[WC] Co₄Cu₂Ni [R3m], (112̄0) face, thickness t = 3.7 Å: mean density of states in a window of roughly ±0.2 eV centred on EF = 1.286 states/eV per atom, maximum local spin moment = 1.958 μ_B
[r²SCAN+rVV10] InPd₃ [P6₃/mmc], (0001) face, thickness t = 11.3 Å (remark: doubtful): mean density of states in a window of roughly ±0.2 eV centred on EF = 0.692 states/eV per atom
[HSE06] MoPd4 [R-3m], (10-11) surface, 9.5 Å film (remark: doubtful): mean density of states in a window of roughly ±0.2 eV centred on EF = 0.801 states/eV per atom
[HSE06+D3(BJ)] NbS₅V [P2₁/m], two-dimensional crystal, layer number N = 1: mean density of states in a window of roughly ±0.2 eV centred on EF = 0.183 states/eV per atom
[r²SCAN-L] PdRh₂Ru [R3̄m]: mean density of states in a window of roughly ±0.2 eV centred on EF = 1.048 states/eV per atom, Fermi velocity averaged over the Fermi surface = 4.907 10⁵ m/s
[r²SCAN+D3(BJ)-ATM] S₈TaZr₃ [R3̄m], two-dimensional crystal, 3 ML: mean density of states in a window of roughly ±0.2 eV centred on EF = 0.352 states/eV per atom
[vdW-DF3-opt2] Al₃RhSc₃Si₂ [P6̄2m], (101̄0) face, thickness t = 22.8 Å: mean density of states in a window of roughly ±0.2 eV centred on EF = 0.385 states/eV per atom
[r²SCAN] AgAu [Imma], (001) face, thickness t = 10.1 Å (remark: doubtful): mean density of states in a window of roughly ±0.2 eV centred on EF = 0.240 states/eV per atom
[BEEF-vdW] GeTiZr [I4/mmm], (001) face, thickness t = 14.8 Å: mean density of states in a window of roughly ±0.2 eV centred on EF = 1.132 states/eV per atom
[HSE03] Au₂Cu₃In [P6̄2m], (101̄0) face, thickness t = 17.0 Å (remark: doubtful: the cells may differ in a second way, such as a distortion that only some of them made, so their differences needn't come from the stated change): mean density of states in a window of roughly ±0.2 eV centred on EF = 0.249 states/eV per atom
[optB88-vdW] ZnMoN2 [P63mc]: mean density of states in a window of roughly ±0.2 eV centred on EF = 0.029 states/eV per atom
[vdW-DF2] Ba2CaRuO6 [Fm-3m] (remark: not the ground state): mean density of states in a window of roughly ±0.2 eV centred on EF = 0.511 states/eV per atom, near-EF spin polarization = 89.65 %, maximum local spin moment = 1.199 μ_B